{"formula": "O vacancy with added N near the interface of SiO2 on the polar faces of GaN", "case": "a-SiO2/GaN(0001) Ga-face, interface 1, 0.7 Å into the a-SiO2", "xc": "HISS", "remark": "one site in one model; not checked against measurements", "passivation reaction energy relative to N2 molecules, with the Fermi level at GaN midgap (negative if exothermic) [eV]": 0.01, "reaction energy of passivation by NH3 with 3/2 H2 released (negative if exothermic), EF at mid-gap of GaN [eV]": 1.24}
{"formula": "reaction Cu(hfac)(vtms)* → Cu(CF3C(O)CC(CF3)O)(vtms)* + H* on Al/Cu-terminated η2-CuAl(001) (axes b < c < a)", "case": "hfac: hexafluoroacetylacetonate, vtms: vinyltrimethylsilane, SiC5H12", "xc": "r²SCAN+rVV10//rev-vdW-DF2", "remark": "the same calculation in rev-vdW-DF2 missed its lab check; the barrier may be too low, as DFT didn't follow the whole path; a much lower path may exist; it probably has a faster way to split", "ETS − EIS, with the adsorbed reactant as initial state [eV]": 2.04, "ETS − E(gas-phase reactant) [eV]": -1.94}
{"formula": "reaction Rh(EtCp)(CO)2* → Rh(EtCp)(CO)* + CO* on Rh(111) precovered with 1.3 (EtCp) per nm²", "case": "surface cell area 1.57 nm²", "xc": "harmonic transition-state theory on optB88-vdW//rev-vdW-DF2", "remark": "the same calculation in rev-vdW-DF2 missed its lab check on clean surfaces' barriers; may be too fast, as any rise to the separated fragments isn't counted", "log10 k_fwd (s⁻¹) at 200 °C": 11.7, "log10 k_fwd (s⁻¹) at 300 °C": 11.8, "log10 k_fwd (s⁻¹) at 400 °C": 11.9, "log10 of the reactive sticking coefficient at 300 °C, neglecting site blocking by the layer": 0.0}
{"formula": "HfZrO4", "sg": "Pc", "case": "Al on Zr's site next to interstitial H, polar orthorhombic phase, Hf and Zr in alternate (001) planes, charge +1, spin 1/2, about C1 symmetry, nucleus: Al with 5 O at 1.85 to 1.97 Å and 1 H at 2.13 Å, part of the defect, 2.52 Å from the atom with the most spin", "xc": "DD-PBE0 on HSE06 geometries", "remark": "a lower, rearranged state exists", "aluminum-27 nuclear quadrupole coupling eQV_zz/h [MHz]": 5.37, "Voronoi spin population of the atom [electrons]": 0.000}